Calculated properties

crystal & symmetry & case & functional & remark & result \\
\hline
orthorhombic GeSi$_3$C$_3$Sn & Amm2 & - & r2SCAN+SOC & - & energy of formation 0.2 eV per atom \\
tetragonal Mo$_2$LaRbO$_8$ & P4/nnc & neutral missing Mo atom (v$_\text{Mo}$), 24-atom cell, from the pure elements & AM05 & doubtful: it includes the strain energy of another functional's geometry & defect formation energy 11.4 eV \\
tetragonal In$_2$Ti$_5$Sb & I4/mmm & - & HSE12s & - & theoretical band gap 0.0 eV \\
monoclinic Al$_3$In$_5$P$_3$As$_5$ & Pm & neutral missing As atom (v$_\text{As}$) (site 4 of 5), 32-atom cell, from the pure elements & r2SCAN+D3(BJ)-ATM & doubtful: it includes the strain energy of another functional's geometry & defect formation energy 3.9 eV \\